{"compound": "ordered AlSb₀.₅As₀.₅", "space_group": "P4̄m2, #115", "system": "Co_Al, an ordered alloy", "method": "DFT-HSE06", "remark": "this method missed its lab check on levels", "zero-phonon line energy E_ZPL for capture of an electron by the defect with charge 0 [eV]": 1.02, "Franck–Condon relaxation energy on electron trapping by the 0 charge state [eV]": 0.18, "average phonon energy ⟨ħω⟩ for electron trapping at a defect of charge 0 [meV]": 34, "HR factor S, lower limit (e⁻ capture, charge state 0)": 5.4, "classical electron capture barrier for charge state 0 [eV]": 0.96, "Eem (radiative e⁻ capture, initial charge 0) [eV]": 0.84}
{"compound": "ordered Mg₀.₇₅Cd₀.₂₅Te", "space_group": "P4̄3m, #215", "system": "Cᵢ, an ordered alloy", "method": "r²SCAN+rVV10 with HSE06 band edges", "remark": "a lower state may be missing", "zero-phonon line energy E_ZPL for capture of an electron by the defect with charge +1 [eV]": 1.96, "Franck–Condon relaxation energy on electron trapping by the +1 charge state [eV]": 1.86}
{"compound": "ordered Mg₀.₅Zn₀.₅Se", "space_group": "P4̄m2, #115", "system": "Kᵢ, an ordered alloy", "method": "r²SCAN+rVV10 with HSE06 band edges", "remark": "the carriers may be the host's own; a lower state may be missing", "zero-phonon line (ZPL) for hole capture at q = 0 [eV]": 2.57, "reorganisation energy λ for hole capture by a centre of charge 0 [eV]": 0.65, "emission bandwidth at 300 K for hole capture by a center of charge 0 [eV]": 0.44}
{"compound": "ordered In₀.₂₅Al₀.₇₅As", "space_group": "P4̄3m, #215", "system": "Au_In, an ordered alloy", "method": "DFT-HSE06", "zero-phonon line (ZPL) for hole capture at q = -2 [eV]": 1.11, "reorganisation energy λ for hole capture by a centre of charge -2 [eV]": 0.19, "mean energy of the phonons coupled to hole capture by a centre of charge -2 [meV]": 29, "lower limit on the Huang–Rhys factor for hole capture by a center of charge -2": 6.4, "classical activation barrier to radiationless hole capture at a centre of charge -2 [eV]": 1.15, "PL band maximum ħω_max for radiative capture of a VBM hole in charge state -2 [eV]": 0.92}
{"compound": "cubic Sc₂O₃", "space_group": "Ia3̄, #206", "system": "Ni_Sc, on the 8a site with 6 O neighbours at a mean 2.12 Å", "method": "DD-RSH-CAM", "remark": "this method missed its lab check on levels", "zero-phonon line energy E_ZPL for capture of an electron by the defect with charge 0 [eV]": 5.25, "Franck–Condon relaxation energy on electron trapping by the 0 charge state [eV]": 1.15, "average phonon energy ⟨ħω⟩ for electron trapping at a defect of charge 0 [meV]": 73, "HR factor S, lower limit (e⁻ capture, charge state 0)": 15.8, "classical electron capture barrier for charge state 0 [eV]": 3.65, "Eem (radiative e⁻ capture, initial charge 0) [eV]": 4.10}
{"compound": "Si₂CN₄", "space_group": "Aea2, #41", "system": "Sr_Si", "method": "r²SCAN with HSE06 band edges + a polaron self-interaction correction", "zero-phonon line energy E_ZPL for capture of an electron by the defect with charge -1 [eV]": 3.33, "Franck–Condon relaxation energy on electron trapping by the -1 charge state [eV]": 0.98, "average phonon energy ⟨ħω⟩ for electron trapping at a defect of charge -1 [meV]": 93, "classical electron capture barrier for charge state -1 [eV]": 1.42, "emission linewidth at 300 K for electron capture by the -1 charge state [eV]": 0.73}
{"compound": "TiZrPb₂O₆", "space_group": "R3m, #160", "system": "Pt_Pb, on the 3a site with 9 O neighbours at a mean 2.77 Å", "method": "r²SCAN with HSE06 band edges", "zero-phonon line energy E_ZPL for capture of an electron by the defect with charge +2 [eV]": 3.06, "Franck–Condon relaxation energy on electron trapping by the +2 charge state [eV]": 0.66, "average phonon energy ⟨ħω⟩ for electron trapping at a defect of charge +2 [meV]": 47, "HR factor S, lower limit (e⁻ capture, charge state +2)": 14.1, "classical electron capture barrier for charge state +2 [eV]": 2.20, "emission linewidth at 300 K for electron capture by the +2 charge state [eV]": 0.49}
{"compound": "cristobalite-like GeSe2", "space_group": "I-42d", "system": "Rh on Ge's site", "method": "r²SCAN+rVV10 with HSE06 band edges", "zero-phonon line energy E_ZPL for capture of an electron by the defect with charge 0 [eV]": 1.27, "Franck–Condon relaxation energy on electron trapping by the 0 charge state [eV]": 0.28, "average phonon energy ⟨ħω⟩ for electron trapping at a defect of charge 0 [meV]": 18, "HR factor S, lower limit (e⁻ capture, charge state 0)": 15.6, "classical electron capture barrier for charge state 0 [eV]": 0.86, "emission linewidth at 300 K for electron capture by the 0 charge state [eV]": 0.29}
{"compound": "HfSiO₄", "space_group": "I4₁/amd, #141", "system": "Pd_Si", "method": "DD-RSH-CAM", "zero-phonon line (ZPL) for hole capture at q = -2 [eV]": 4.54, "reorganisation energy λ for hole capture by a centre of charge -2 [eV]": 1.18, "mean energy of the phonons coupled to hole capture by a centre of charge -2 [meV]": 70, "lower limit on the Huang–Rhys factor for hole capture by a center of charge -2": 16.9, "classical activation barrier to radiationless hole capture at a centre of charge -2 [eV]": 2.39, "PL band maximum ħω_max for radiative capture of a VBM hole in charge state -2 [eV]": 3.36}
{"compound": "o-HfO₂", "space_group": "Pca2₁, #29", "system": "C_Hf", "method": "DFT-HSE06", "remark": "a charge may not be stable", "zero-phonon line (ZPL) for hole capture at q = -3 [eV]": 5.10, "reorganisation energy λ for hole capture by a centre of charge -3 [eV]": 1.56, "mean energy of the phonons coupled to hole capture by a centre of charge -3 [meV]": 90, "classical activation barrier to radiationless hole capture at a centre of charge -3 [eV]": 2.00, "PL band maximum ħω_max for radiative capture of a VBM hole in charge state -3 [eV]": 3.54, "emission bandwidth at 300 K for hole capture by a center of charge -3 [eV]": 0.91}
{"compound": "ordered Ga₀.₇₅Al₀.₂₅P", "space_group": "P4̄3m, #215", "system": "Ge_P, an ordered alloy", "method": "r²SCAN with HSE06 band edges", "remark": "this method missed its lab check on levels", "zero-phonon line energy E_ZPL for capture of an electron by the defect with charge 0 [eV]": 1.75, "Franck–Condon relaxation energy on electron trapping by the 0 charge state [eV]": 0.25, "average phonon energy ⟨ħω⟩ for electron trapping at a defect of charge 0 [meV]": 37, "HR factor S, lower limit (e⁻ capture, charge state 0)": 6.7, "classical electron capture barrier for charge state 0 [eV]": 2.25, "emission linewidth at 300 K for electron capture by the 0 charge state [eV]": 0.29}
{"compound": "tetragonal perovskite TiPbO₃", "system": "Ir_Pb", "method": "DFT-HSE06", "zero-phonon line energy E_ZPL for capture of an electron by the defect with charge 0 [eV]": 1.69, "Franck–Condon relaxation energy on electron trapping by the 0 charge state [eV]": 0.89, "average phonon energy ⟨ħω⟩ for electron trapping at a defect of charge 0 [meV]": 67, "HR factor S, lower limit (e⁻ capture, charge state 0)": 13.4, "classical electron capture barrier for charge state 0 [eV]": 0.18, "Eem (radiative e⁻ capture, initial charge 0) [eV]": 0.80}
{"compound": "zinc-blende AlAs", "space_group": "F-43m", "system": "Re on Al's site", "method": "DD-RSH-CAM", "zero-phonon line energy E_ZPL for capture of an electron by the defect with charge +1 [eV]": 1.44, "Franck–Condon relaxation energy on electron trapping by the +1 charge state [eV]": 0.11, "Eem (radiative e⁻ capture, initial charge +1) [eV]": 1.34, "emission linewidth at 300 K for electron capture by the +1 charge state [eV]": 0.17}
{"compound": "ordered In₀.₅Al₀.₅P", "space_group": "P4̄m2, #115", "system": "Ca_Al", "method": "DD-RSH-CAM", "remark": "this method missed its lab check on levels", "zero-phonon line energy E_ZPL for capture of an electron by the defect with charge 0 [eV]": 2.13, "Franck–Condon relaxation energy on electron trapping by the 0 charge state [eV]": 0.26, "average phonon energy ⟨ħω⟩ for electron trapping at a defect of charge 0 [meV]": 27, "HR factor S, lower limit (e⁻ capture, charge state 0)": 9.5, "classical electron capture barrier for charge state 0 [eV]": 3.38, "Eem (radiative e⁻ capture, initial charge 0) [eV]": 1.87}
{"compound": "ZrSiO₄", "space_group": "I4₁/amd, #141", "system": "Mo_Zr", "method": "DFT-HSE06", "zero-phonon line energy E_ZPL for capture of an electron by the defect with charge +1 [eV]": 3.54, "Franck–Condon relaxation energy on electron trapping by the +1 charge state [eV]": 1.62, "average phonon energy ⟨ħω⟩ for electron trapping at a defect of charge +1 [meV]": 64, "HR factor S, lower limit (e⁻ capture, charge state +1)": 25.2, "classical electron capture barrier for charge state +1 [eV]": 0.57, "Eem (radiative e⁻ capture, initial charge +1) [eV]": 1.92}
{"compound": "2H-MoSe2", "space_group": "P63/mmc", "system": "Pb on Mo's site", "method": "DFT-HSE06", "remark": "a less sure level", "zero-phonon line energy E_ZPL for capture of an electron by the defect with charge 0 [eV]": 0.89, "Franck–Condon relaxation energy on electron trapping by the 0 charge state [eV]": 0.02, "Eem (radiative e⁻ capture, initial charge 0) [eV]": 0.87, "emission linewidth at 300 K for electron capture by the 0 charge state [eV]": 0.08}
{"compound": "β-Si₃N₄", "system": "Bᵢ", "method": "DD-RSH-CAM", "remark": "a lower state may be missing; the guest may have taken a host atom's site; this method missed its lab check on levels", "zero-phonon line (ZPL) for hole capture at q = 0 [eV]": 4.14}
{"compound": "rhombohedral TiBaO₃", "system": "Sc_Ti", "method": "r²SCAN with HSE06 band edges + a polaron self-interaction correction", "remark": "a charge may not be stable; this method missed its lab check on levels", "zero-phonon line energy E_ZPL for capture of an electron by the defect with charge 0 [eV]": 3.50, "Franck–Condon relaxation energy on electron trapping by the 0 charge state [eV]": 0.89, "average phonon energy ⟨ħω⟩ for electron trapping at a defect of charge 0 [meV]": 56, "HR factor S, lower limit (e⁻ capture, charge state 0)": 15.9, "classical electron capture barrier for charge state 0 [eV]": 1.93, "emission linewidth at 300 K for electron capture by the 0 charge state [eV]": 0.59}
{"compound": "zinc-blende ZnS", "space_group": "F-43m", "system": "vanadium (V, which isn't a vacancy) on Zn's site", "method": "DFT-HSE06", "remark": "this method missed its lab check on levels", "zero-phonon line (ZPL) for hole capture at q = 0 [eV]": 1.79, "reorganisation energy λ for hole capture by a centre of charge 0 [eV]": 0.47, "mean energy of the phonons coupled to hole capture by a centre of charge 0 [meV]": 35, "lower limit on the Huang–Rhys factor for hole capture by a center of charge 0": 13.7, "classical activation barrier to radiationless hole capture at a centre of charge 0 [eV]": 0.91, "PL band maximum ħω_max for radiative capture of a VBM hole in charge state 0 [eV]": 1.31}
{"compound": "α-As₂Se₃", "system": "Re_As, on the 4e site with 3 Se neighbours at a mean 2.43 Å", "method": "DFT-HSE06", "remark": "a lower state may be missing", "zero-phonon line (ZPL) for hole capture at q = -1 [eV]": 1.31, "reorganisation energy λ for hole capture by a centre of charge -1 [eV]": 0.35, "mean energy of the phonons coupled to hole capture by a centre of charge -1 [meV]": 19, "lower limit on the Huang–Rhys factor for hole capture by a center of charge -1": 18.5, "classical activation barrier to radiationless hole capture at a centre of charge -1 [eV]": 0.65, "PL band maximum ħω_max for radiative capture of a VBM hole in charge state -1 [eV]": 0.96}
{"compound": "ordered ZnSe₀.₂₅S₀.₇₅", "space_group": "P4̄3m, #215", "system": "Bi_Se, an ordered alloy", "method": "DD-RSH-CAM", "remark": "this method missed its lab check on levels", "zero-phonon line (ZPL) for hole capture at q = -1 [eV]": 1.94, "reorganisation energy λ for hole capture by a centre of charge -1 [eV]": 0.48, "mean energy of the phonons coupled to hole capture by a centre of charge -1 [meV]": 29, "lower limit on the Huang–Rhys factor for hole capture by a center of charge -1": 16.6, "classical activation barrier to radiationless hole capture at a centre of charge -1 [eV]": 1.13, "PL band maximum ħω_max for radiative capture of a VBM hole in charge state -1 [eV]": 1.47}
{"compound": "3C-GaP", "system": "Ce_Ga", "method": "DD-RSH-CAM", "remark": "not checked against measurements", "zero-phonon line energy E_ZPL for capture of an electron by the defect with charge +1 [eV]": 1.94, "Franck–Condon relaxation energy on electron trapping by the +1 charge state [eV]": 0.38, "average phonon energy ⟨ħω⟩ for electron trapping at a defect of charge +1 [meV]": 24, "classical electron capture barrier for charge state +1 [eV]": 1.62, "Eem (radiative e⁻ capture, initial charge +1) [eV]": 1.56, "emission linewidth at 300 K for electron capture by the +1 charge state [eV]": 0.34}
{"compound": "Al4Sb3As", "space_group": "P-43m", "system": "Ge on Al's site, an ordered alloy", "method": "DD-RSH-CAM", "remark": "a lower state may be missing; a charge may not be stable; this method missed its lab check on levels", "zero-phonon line (ZPL) for hole capture at q = 0 [eV]": 1.25, "reorganisation energy λ for hole capture by a centre of charge 0 [eV]": 0.15, "mean energy of the phonons coupled to hole capture by a centre of charge 0 [meV]": 26, "lower limit on the Huang–Rhys factor for hole capture by a center of charge 0": 5.9, "classical activation barrier to radiationless hole capture at a centre of charge 0 [eV]": 1.98, "PL band maximum ħω_max for radiative capture of a VBM hole in charge state 0 [eV]": 1.10}
{"compound": "cubic BAs", "space_group": "F4̄3m, #216", "system": "Cd_B", "method": "DD-RSH-CAM", "remark": "not converged with the cell's size; this method missed its lab check on levels", "zero-phonon line energy E_ZPL for capture of an electron by the defect with charge 0 [eV]": 1.22, "Franck–Condon relaxation energy on electron trapping by the 0 charge state [eV]": 0.17, "average phonon energy ⟨ħω⟩ for electron trapping at a defect of charge 0 [meV]": 63, "HR factor S, lower limit (e⁻ capture, charge state 0)": 2.7, "classical electron capture barrier for charge state 0 [eV]": 1.67, "Eem (radiative e⁻ capture, initial charge 0) [eV]": 1.06}